First-principles data

| crystal | symmetry | case | functional | remark | result |
|---|---|---|---|---|---|
| (110) Zr<sub>2</sub>Ti<sub>2</sub>VN<sub>5</sub> surface | I4mm | 4.4 Å slab | r2SCAN meta-GGA | - | density of states within about 0.2 eV of the Fermi energy 0.663 states/eV per atom |
| TaRhCu<sub>2</sub> | I-4m2 | neutral Rh-on-Cu antisite defect (site 1 of 2), 36 atoms/cell | DFT (PBEsol) | - | density of states within about 0.4 eV of the Fermi energy 0.521 states/eV per atom |
| (110) ZrPbO<sub>4</sub> surface | I4<sub>1</sub>md | 9.8 Å slab | r²SCAN+rVV10 | - | ionisation energy 7.96 eV |
| Y<sub>3</sub>NiSn<sub>5</sub> | P-62m | - | DFT (PBEsol) | - | density of states within about 0.2 eV of the Fermi energy 0.596 states/eV per atom |
| HfZrTi<sub>2</sub>Te<sub>6</sub> | Pm | - | DFT (PBEsol) | - | density of states within about 0.4 eV of the Fermi energy 0.684 states/eV per atom; formation energy referenced to the P21/m phases of ZrTiTe<sub>3</sub> and HfTiTe<sub>3</sub> 0.026 meV atom⁻¹ |
| GaAlSb<sub>2</sub> | Pmm2 | - | r2SCAN meta-GGA | - | a 4.357 angstrom; lattice parameter b 4.357 angstrom; c 18.43 angstrom |
| CsRb<sub>2</sub>Ag<sub>3</sub>As<sub>2</sub> | R-3m | neutral As vacancy, vs. pure elements, 32 atoms/cell | DFT-LDA | doubtful: it includes the strain energy of another functional's geometry | energy of formation 2.54 eV |
| Nb<sub>3</sub>V<sub>8</sub>Ru | R3m | - | DFT (PBEsol) | - | density of states within about 0.4 eV of the Fermi energy 0.917 states/eV per atom; G<sub>H</sub> 71.55 GPa; Young's modulus E in the Hill approximation 192.5 GPa; c<sub>11</sub> 303.0 GPa; c<sub>12</sub> 158.4 GPa; c<sub>13</sub> 161.1 GPa |